First-principles data

| Compound | System | Theory | Remark | Result |
|---|---|---|---|---|
| hydroxylated α-cristobalite SiO2(101) (4.9 OH/nm², single silanols) | etch step (*O)SiF3 + CF2(g) → SiF3-CF2-*O (CF2 inserting into the Si-O back bond; once the site has reacted with 2 HF), lateral cell size: 1.63 nm² | HSE06-D3(BJ)//r2SCAN+rVV10 with a ωB97M-V cluster correction | r2SCAN+rVV10 missed its lab check on barriers | E(TS) − E(adsorbed reactants) 1.07 eV; ΔE_TS vs. isolated reactants 0.74 eV; backward activation energy E_a,b 1.31 eV |
| H-terminated Si(001)-(2×1) stepped surface whose SB step edges are rebonded | reaction Si2H6(g) + H* → SiH3* + SiH4(g) (exchange with a surface group; the molecule's Si atom gives one of its own H atoms to the leaving group, and takes the surface's) at a surface Si atom that is rebonded to a step, 4.73 nm² simulation cell | r2SCAN+rVV10 | not checked against measurements | surface reaction barrier from the adsorbed reactant, E_act 1.84 eV; energy of the transition state above the separated reactants 1.46 eV; energy barrier of the reverse surface reaction, from adsorbed products 1.95 eV; overall activation energy, largest rise from any state to a later one, with desorption included 1.84 eV |
| Ge(111), with one Br on each top Ge atom | etch step (*Ge)2GeBr2 + HBr(g) → (*Ge)GeBr3 + *GeH (HBr breaking the Ge-Ge back bond; once the site has reacted with 1 Br2), 1.25 nm² cell | r2SCAN+rVV10 | this method missed its lab check on barriers; a barrierless path may exist; a higher saddle may lie on the way; an adsorbed atom starts beneath the surface; includes the strain of a crowded layer; other bonds change too; the saddle covers only a later part of the step | activation energy from the initial state 0.84 eV; ΔE_TS (relative to the separated reactants) -1.04 eV |
| H-covered Si0.5Ge0.5(100)-(2×1) in which both atoms of every dimer carry one H each | reaction Si-H* + SiH3Me → Si-SiH2Me* + H2 (SiH3Me = methylsilane), 1.22 nm² periodic slab model | ωB97M-V//r2SCAN+rVV10 | r2SCAN+rVV10 missed its lab check on barriers; one random arrangement of the alloy; other bonds change too | E_TS − E_IS, with the adsorbed state as initial state (IS) 2.55 eV; saddle-point energy relative to the isolated reactants 2.21 eV |
| amorphous Si3N4 surface with 4.3 NH2 nm⁻² and 4.3 NH nm⁻² | reaction SiH2I2 → SiH2I* + I*, 1.16 nm² periodic slab model | HSE06-D3(BJ)//r2SCAN+rVV10 | r2SCAN+rVV10 missed its lab check on barriers; its edge-sharing tetrahedra may be unusually reactive; one patch of a glass that a learned potential made; the adsorbed molecule has a nearly broken bond; the slab has a lower form | E_TS − E_IS, with the adsorbed state as initial state (IS) 1.00 eV |